Calculated properties

learned potential, on a structure that it relaxed and DFT didn't predicts that a (1 0 0) slab of CoRuSi2 in P21 has a hydrogen adsorption energy predicted by a machine-learning interatomic potential on a structure optimised by the potential rather than by DFT of -0.28 eV.
learned potential, on a structure that it relaxed and DFT didn't gives a (1 0 1) slab of TiMnFe2Ni4Sb4 in P-42m a hydrogen adsorption energy predicted by a machine-learning interatomic potential on a structure optimised by the potential rather than by DFT of -0.59 eV, a NH2 adsorption energy from a machine learning potential (structure relaxed with that potential, not DFT) of -1.32 eV and a MLIP-predicted ΔE_H* − ΔE_NH2* on a structure relaxed with the MLIP only of 0.72 eV.
learned potential, on a structure that it relaxed and DFT didn't predicts that a (10-10) slab of Ir3PtSn4 in P63/mmc (slab: large) has a hydrogen adsorption energy predicted by a machine-learning interatomic potential on a structure optimised by the potential rather than by DFT of -0.77 eV, a sulfur adsorption energy predicted by a machine-learning interatomic potential on a structure optimised by the potential rather than by DFT of -1.05 eV and a ΔE_H* − ΔE_S* (ML potential, geometry relaxed by the same potential and not by DFT) of 0.27 eV.
learned potential, on a structure that it relaxed and DFT didn't gives a (10-12) slab of Ni2TiGe in P63/mmc a hydrogen adsorption energy predicted by a machine-learning interatomic potential on a structure optimised by the potential rather than by DFT of -0.75 eV, an OH adsorption energy from a machine learning potential (structure relaxed with that potential, not DFT) of -1.68 eV and a MLIP-predicted ΔE_H* − ΔE_OH* on a structure relaxed with the MLIP only of 0.93 eV.
learned potential, on a structure that it relaxed and DFT didn't predicts that a (0001) slab of Ta5N6 in P63/mcm (slab: large) has a hydrogen adsorption energy predicted by a machine-learning interatomic potential on a structure optimised by the potential rather than by DFT of -1.41 eV, a nitrogen adsorption energy predicted by a machine-learning interatomic potential on a structure optimised by the potential rather than by DFT of -0.09 eV and a ΔE_H* − ΔE_N* (ML potential, geometry relaxed by the same potential and not by DFT) of -1.32 eV.
learned potential, on a structure that it relaxed and DFT didn't gives the (100) surface of InSbO4 in I41md a hydrogen adsorption energy predicted by a machine-learning interatomic potential on a structure optimised by the potential rather than by DFT of -1.45 eV.
learned potential, on a structure that it relaxed and DFT didn't gives the (100) surface of rutile NbO2 in P42/mnm (slab: large) a hydrogen adsorption energy predicted by a machine-learning interatomic potential on a structure optimised by the potential rather than by DFT of 0.56 eV.
learned potential, on a structure that it relaxed and DFT didn't predicts that the (001) surface of HfVS3 in C2/m (slab: large) has a hydrogen adsorption energy predicted by a machine-learning interatomic potential on a structure optimised by the potential rather than by DFT of 0.14 eV, a nitrogen adsorption energy predicted by a machine-learning interatomic potential on a structure optimised by the potential rather than by DFT of 0.04 eV and a ΔE_H* − ΔE_N* (ML potential, geometry relaxed by the same potential and not by DFT) of 0.10 eV.
learned potential, on a structure that it relaxed and DFT didn't gives a (0 1 0) slab of ZrGeSi in Cmcm (slab: large) a hydrogen adsorption energy predicted by a machine-learning interatomic potential on a structure optimised by the potential rather than by DFT of 0.14 eV, a sulfur adsorption energy predicted by a machine-learning interatomic potential on a structure optimised by the potential rather than by DFT of -1.29 eV and a ΔE_H* − ΔE_S* (ML potential, geometry relaxed by the same potential and not by DFT) of 1.44 eV.
learned potential, on a structure that it relaxed and DFT didn't gives a (11-21) slab of TaGeSi in P3212 (slab: large) a hydrogen adsorption energy predicted by a machine-learning interatomic potential on a structure optimised by the potential rather than by DFT of -0.18 eV, a nitrogen adsorption energy predicted by a machine-learning interatomic potential on a structure optimised by the potential rather than by DFT of -1.12 eV and a ΔE_H* − ΔE_N* (ML potential, geometry relaxed by the same potential and not by DFT) of 0.94 eV.
learned potential, on a structure that it relaxed and DFT didn't predicts that the (100) surface of Li3TaTe4 in I-43m (slab: large) has a hydrogen adsorption energy predicted by a machine-learning interatomic potential on a structure optimised by the potential rather than by DFT of 0.93 eV, a sulfur adsorption energy predicted by a machine-learning interatomic potential on a structure optimised by the potential rather than by DFT of -0.16 eV and a ΔE_H* − ΔE_S* (ML potential, geometry relaxed by the same potential and not by DFT) of 1.10 eV.
learned potential, on a structure that it relaxed and DFT didn't predicts that the (0001) surface of TaNbS3 in P6322 (slab: large) has a hydrogen adsorption energy predicted by a machine-learning interatomic potential on a structure optimised by the potential rather than by DFT of -0.72 eV, a nitrogen adsorption energy predicted by a machine-learning interatomic potential on a structure optimised by the potential rather than by DFT of -1.01 eV and a ΔE_H* − ΔE_N* (ML potential, geometry relaxed by the same potential and not by DFT) of 0.29 eV.
learned potential, on a structure that it relaxed and DFT didn't predicts that a (0001) slab of Zr8Ti4In4C6Bi3As in P-3m1 (slab: large) has a hydrogen adsorption energy predicted by a machine-learning interatomic potential on a structure optimised by the potential rather than by DFT of 0.62 eV, an OH adsorption energy from a machine learning potential (structure relaxed with that potential, not DFT) of 1.26 eV and a MLIP-predicted ΔE_H* − ΔE_OH* on a structure relaxed with the MLIP only of -0.64 eV.
learned potential, on a structure that it relaxed and DFT didn't gives a (1 0 3) slab of TmNi2Ge2 in I4/mmm a hydrogen adsorption energy predicted by a machine-learning interatomic potential on a structure optimised by the potential rather than by DFT of -0.03 eV, a sulfur adsorption energy predicted by a machine-learning interatomic potential on a structure optimised by the potential rather than by DFT of -1.88 eV and a ΔE_H* − ΔE_S* (ML potential, geometry relaxed by the same potential and not by DFT) of 1.85 eV.
learned potential, on a structure that it relaxed and DFT didn't gives a (0 0 1) slab of Ta5W2C5 in P4/nmm (slab: large) a hydrogen adsorption energy predicted by a machine-learning interatomic potential on a structure optimised by the potential rather than by DFT of 0.24 eV, a sulfur adsorption energy predicted by a machine-learning interatomic potential on a structure optimised by the potential rather than by DFT of -0.60 eV and a ΔE_H* − ΔE_S* (ML potential, geometry relaxed by the same potential and not by DFT) of 0.84 eV.